Calculated properties

Formula; Space group; System; Theory; Remark; Result
the reaction CH3C(CH)NCCH* → CH3C(C)NCCH* + H* on Co/Si-terminated CoSi(100); -; -; optB88-vdW//rev-vdW-DF2; not checked against measurements; reaction energy for separately adsorbed reactants and products 0.67 eV
interstitial F in a stack of orthorhombic Hf0.5Zr0.5O2 between W(001) electrodes with 6.0 more O per nm²; -; 2.5 Å from the outermost electrode layer at interface 1, areal density 7.5×10¹³ cm⁻²; HSE; "one site in one model; the defect moves or rebonds away from this site; includes a wider rearrangement of the stack; only its sign was checked against measurements"; ΔΦB,n (> 0 when the effective work function increases) 0.21 eV
InGaZnO4; P2/m; N on O's site next to Si on Ga's site, Ga and Zn ordered in rows, charge +1, spin 1/2, on the O site with 2 Ga and 2 Zn at a mean 2.03 Å, about C1 symmetry, nucleus: Zn with 3 O at 1.97 to 2.00 Å and 1 N at 2.04 Å, 2.04 Å from the atom with the most spin; DD-PBE0 on HSE06 geometries; the isotropic part lacks core polarization; "⁶⁷Zn Fermi contact parameter a -20.1 MHz; Zn-67 anisotropic HFCC A_dip (A∥ = A_iso + 2A_dip) -1.07 MHz"
native-oxide model for ruthenium consisting of a disordered RuO₂ layer on Ru(0001) with 3.8 OH per square nanometre; -; reaction MoOCl4 → MoOCl3* + Cl*, A = 1.57 nm² per cell; r2SCAN+rVV10; "this method missed its lab check on barriers; a lower path may exist; a structure isn't fully relaxed; one patch of a glass that a learned potential made"; transition-state energy relative to the separated reactants -1.63 eV
gas-phase dissociation SiCl2(NMe2)⁻ → SiCl2 + NMe2⁻; -; -; ωB97M-V//ωB97X-D3(BJ); not checked against measurements; dissociation energy (T = 0 K) 4.03 eV
gas-phase dissociative electron attachment e⁻ + RhMeCl → RhMe + Cl⁻; -; -; CCSD(T)//ωB97X-D3(BJ); "not checked against measurements; a ground state's spin is unsure"; thermodynamic threshold energy at 0 K -0.21 eV
Ge-Si bond oxidation in an aqueous medium with H₂O₂ as the oxidizing agent (SiGe represented by a GeH(SiH₃)F-SiH₃ cluster); -; 3 additional explicit water molecules, 1 M etchant, stepwise oxidation; LC-ωPBE-D3(BJ)/SMD//B3LYP-D4; "this method missed its lab check; no saddle was found, so a constrained structure stands in for it"; relative free energy of TS2 at 25 °C (Ge-Si cleavage, separated reactants taken as zero) 112.6 kJ mol⁻¹
cyclo[CCCH₂CH₂CCHCH₂CH₂](ads) + O(ads) → cyclo[CCCH₂CH₂CHCCH₂CH](ads) + OH(ads) on Ir(211); -; -; RPBE//rev-vdW-DF2; not checked against measurements; reaction energy for separately adsorbed reactants and products 0.12 eV
single-silanol-terminated (101) surface of α-cristobalite SiO₂ with a hydroxyl density of 4.9 nm⁻²; -; "etch step (*O)SiF3 + CF2(g) → SiF3-CF2-*O (CF2 inserting into the Si-O back bond; once the site has reacted with 2 HF), simulation cell of 1.63 nm²"; transition-state theory on HSE06-D3(BJ)//r2SCAN+rVV10 with a CCSD(T) cluster correction; r2SCAN+rVV10 missed its lab check on barriers; "log₁₀[r(1 Torr, 25 °C)/s⁻¹] for reaction from the gas phase (r per free site) -16.1; log₁₀[r(1 Torr, 250 °C)/s⁻¹] for reaction from the gas phase (r per free site) -9.2; log₁₀[r(1 Torr, 600 °C)/s⁻¹] for reaction from the gas phase (r per free site) -5.4; log₁₀[k(25 °C)/s⁻¹] for reaction from the adsorbed complex -9.5; log₁₀[k(250 °C)/s⁻¹] for reaction from the adsorbed complex -0.8; log₁₀[k(600 °C)/s⁻¹] for reaction from the adsorbed complex 3.9"
bare, distorted (100) surface of cubic TaN; -; "surface N atom (bonded to 4 Ta, and to Si of the adsorbate; 0.3 Å above the adsorbate-free surface's top heavy atom) beside reacted SiCl4 (split into Si (on N) and 4 × Cl (on Ta)), surface concentration Γ = 0.65 nm⁻²"; RPBE ΔSCF on r2SCAN+rVV10 geometries; "its lab check passed, but had no case like this; the thin slab distorts; the surface is metastable, as it has a lower form; the slab is probably too thin, so it may be 0.4 eV off; other products may be lower"; "Fermi-referenced N 1s XPS binding energy calibrated to a single measured peak 397.75 eV; N 1s core-level shift with respect to the substrate line -0.70 eV"
Na3B20; Cmmm; r2SCAN structure, axes c < a < b; HSE06 + Boltzmann transport with a constant mean free path; "the same calculation in r2SCAN missed its lab check; a component's sign depends on the scattering that is assumed; so anisotropic that a polycrystal's value can lie far from the mean"; "295 K ordinary Hall coeff. (low field, B along a, − for electrons, + for holes) 40.9 ×10⁻¹⁰ m³/C; ordinary low-field Hall coefficient RH for B ∥ b at 295 K (negative for electrons) 11.2 ×10⁻¹⁰ m³/C; ordinary part of the weak-field Hall coefficient at 295 K for H//c (RH < 0 if electron-like) -1.64 ×10⁻¹⁰ m³/C; low-field ordinary Hall constant at 295 K, averaged over field directions (positive if hole-like) 16.8 ×10⁻¹⁰ m³/C"
the aqueous cleavage of the B-O bond of B(OH)2-OB(OH)2 (a cluster model of B2O3) by OH⁻; -; 3 further explicit waters, etchant at 1 mol/L, associative path; PBE0-D3(BJ)/SMD//B3LYP-D4; this method missed its lab check; "ΔG(separated reactants → reactant complex) at 25 °C -16.2 kJ mol⁻¹; ΔG at 25 °C from the separated reactants to the first transition state (B–O bond formation with hydrogen transfer) 26.0 kJ mol⁻¹; ΔGIM relative to the sum of the isolated reactants (adduct intermediate, T = 25 °C) -21.4 kJ mol⁻¹; relative free energy of TS2 at 25 °C (B-O cleavage, separated reactants taken as zero) 21.1 kJ mol⁻¹; relative free energy of the product complex (PC) at 25 °C, with the sum of the isolated reactants set to zero -24.5 kJ mol⁻¹"
GaN (wurtzite), Zn content 8.33% and Nb content 4.17% of cation sites; -; 0 GPa, one Ga₄₂Zn₄Nb₂N₄₈ quasirandom supercell, lowest of the unconstrained ferroelectric switching paths found, 48 formula units; r2SCAN+rVV10; not checked against measurements; energy barrier to polarisation reversal, ΔEb 114.1 meV per formula unit
otherwise H-terminated Si(110); -; reaction I* + H* → HI(g) (recombinative desorption) at two top atoms that surface each other across a trough (Si-I and Si-H), A = 1.25 nm² per surface cell; r2SCAN+rVV10; not checked against measurements; net reaction energy to the desorbed, separated products 3.17 eV
removal of one chlorine atom from an isolated WO₂Cl₂ molecule to leave WO₂Cl; -; -; B2GP-PLYP-D3(BJ)//ωB97X-D3(BJ); not checked against measurements; bond strength (BDE, 0 K) 4.72 eV
cubic Y2O3; Ia-3; vacancy of O, net spin 0 μB at charge 0 and 1 μB at charge -1; HSE; such energies were too low in their lab check; vertical excitation energy from the defect level to the CBM, initial charge state -1 1.08 eV
O-site Cl dopant in amorphous InGaZnO (In/Ga/Zn = 10/1/1); -; O site originally coordinated by Zn (1.97 Å), two In (2.13 and 2.21 Å) and Ga (2.15 Å); HSE; "a learned potential made the glass; not checked against measurements; one site in one model"; O vacancy filling energy relative to ½Cl₂ (q = +2 empty, q = +1 filled, EF at the CBM, negative if exothermic) -1.35 eV
adlayer of MoCp on Mo/N-terminated β-Mo2N(001); -; in-plane cell area 1.08 nm²; RPBE//rev-vdW-DF2; "not checked against measurements; a forced packing, past saturation"; mean formation energy per adsorbate at 5.6 per nm², against Mo(s), CH₄(g) and H₂(g) 7.91 eV
manganese at the Σ7 (213̄0)[0001] symmetric tilt grain boundary in hcp ruthenium; -; substitutional at a Ru site 3.1 Å from the GB plane, one solute per 0.61 nm²; r²SCAN; this method missed its lab check; dopant or impurity segregation energy, bulk Ru substitutional site as zero (negative if trapped) -0.17 eV
amorphous In-Ga-Zn oxide (In:Ga:Zn = 2:3:1); -; "Zn atom (bonded to 5 O; to 6 O without the defect; 2.47 Å from the defect) at interstitial H (charge +1; as a hydroxyl; nearest metals Ga at 2.4 Å, In at 2.4 Å, Zn at 2.5 Å, Ga at 2.6 Å and Ga at 2.9 Å)"; r²SCAN; "not checked against measurements; a learned potential made the glass; without the cell's charged background, about 0.2 eV higher per unit of positive charge; with the core hole its sign may differ"; "initial-state Zn 1s core-level binding energy shift relative to the Zn average in the defect-free film -0.32 eV; Zn 1s binding energy shift without final-state effects, relative to the same atom in the absence of the defect 0.56 eV"
the (100) surface of non-polar orthorhombic (Pbcn) Hf0.5Zr0.5O2; -; with water at a chemical potential of -1.5 eV from a free molecule's energy at 0 K, lowest termination found; r2SCAN+rVV10; this method missed its lab check; surface energy 1.60 J/m²
gas-phase proton-transfer reaction SiH₂I₂ + HCOOH → SiH₂IOCHO + HI; -; -; ωB97X-D3(BJ); -; "entropy of reaction at 298 K and 1 bar -12.0 J/(mol K); vibrational zero-point term in ΔrH -11.9 kJ mol⁻¹"
asymmetric 35.4° grain boundary (1 -4 1)/(-11 -4 5) (Σ27) in fcc Al; -; -; LAK + Landauer transport; "the same calculation in r2SCAN missed its lab check; a form of nearly equal energy has another resistance"; "area-normalized resistance 0.389 fΩ m²; R̄ (incident from (1 4̄ 1) grain) 36.3 %; R̄ (incident from (1̄1 4̄ 5) grain) 34.5 %; area-normalized Landauer conductance 0.9096 ×10¹⁵ S/m²"
N_O in amorphous In-Zn oxide (In:Zn = 1:3); -; former O site (4 × Zn, originally 1.96, 1.96, 2.00, 2.05 Å), EF at CB edge, vs. 1/2 N₂ and 1/2 O₂; r²SCAN; "a learned potential made the glass; not checked against measurements, and a related check on crystals missed; one site in one model"; energy of formation for charge state -1 4.05 eV
diffusion of the Cu vacancy along the (211) twin boundary in θ-CuAl2; -; -; RPBE; not checked against measurements; "barrier height for diffusive migration along [011̄] 0.67 eV; in-plane diffusion barrier normal to [011̄] 0.67 eV; lowest-direction migration energy relative to bulk 0.01 eV; migration barrier in the easiest direction minus the bulk's, plus the segregation energy -0.29 eV"
monoclinic hafnium dioxide; P2₁/c; tin on the hafnium site (SnHf), -1 charge state, S = 1/2, symmetry close to C1; DD-PBE0 on HSE06 geometries; this charge is never the stable one; "total hafnium spin population 0.09 electrons; total oxygen spin population 0.51 electrons; total tin spin population 0.41 electrons"
corundum (aluminium oxide); -; arsenic on the aluminum site (AsAl), charge -3, spin 1/2, about C1 symmetry, nucleus: O with 4 Al at 1.82 to 2.02 Å, 2.82 Å from the atom with the most spin; DD-PBE0 on HSE06 geometries; this charge is never the stable one; "isotropic ¹⁷O hyperfine constant A_iso -29.9 MHz; oxygen-17 anisotropic hyperfine constant b, defined by A∥ = a + 2b -5.08 MHz; ¹⁷O quadrupole coupling constant 3.00 MHz; integrated spin magnetization in the atom's Voronoi volume 0.037 electrons"
Bi-substituted 4H-SiC (P63mc, dopant concentration 7.6×10²⁰ cm⁻³, 1.56% of Si positions); -; periodic array of neutral dopants, site beside 4 C (quasi-cubic), at the undoped r2SCAN lattice, a competing form, moved to the site beside 4 C (hexagonal), site symmetry 3m; r²SCAN; not checked against measurements; "energy above the ground-state defect configuration with 3m site symmetry 0.12 eV; mean bond distance between the bismuth atom and its first neighbours 2.150 Å; shortest Bi nearest-neighbor distance 2.148 Å; largest distance from Bi to a nearest neighbor 2.154 Å; off-centre displacement of bismuth 0.01 Å"
gaseous HfCl3(SMe); -; name: trichloro(methanethiolato)hafnium; ωB97M-V without VV10//ωB97X-D3(BJ); not checked against measurements; α_iso (static, electronic) 16.9 Å3
Mo(110) with 3.6 Br/nm² on the terrace; -; etch step *MoBr3 + *Br → MoBr4(g) (the Mo is an adatom, and takes Br from the terrace), surface area of 1.12 nm² per cell; r2SCAN+rVV10; -; zero-point correction to the activation barrier (from an intermediate) 0.00 eV
free-standing (110) film of 7 cation layers cut from zinc blende (F-43m) ZnO; -; pristine surface, indexed using lattice parameters 4.5, 4.5 and 4.5 Å; r2SCAN+rVV10; not checked against measurements; "average surface M–O_3c bond length 1.89 Å; average Bader charge on surface O atoms bonded to 3 cations -1.21 e"
AlN (wurtzite), Ca content 4.17% and Hf content 4.17% of cation sites; -; no applied stress, one SQS realization with cell contents Al₄₄Ca₂Hf₂N₄₈; LDA; not checked against measurements; "lattice parameter a 3.137 Å; c-axis lattice parameter 4.971 Å"